Simulation summary

1. t-phase Hf0.5Zr0.5O2 (space group P42/nmc) with 6.25 cation% Ce, in-plane lattice fixed to the polar phase's (111) plane at +1% biaxial strain, most stable orientation of this phase, one Hf15Zr15Ce2O64 special quasirandom structure: r2SCAN+rVV10 effective CN of O 3.3, average length of bonds to O 2.155 Å
2. NiSi2 [Fm-3m], Rh on Ni's site: RPBE (remark: not checked against measurements) principal value of the isotropic elastic dipole tensor, P (positive = expansive) 4.0 eV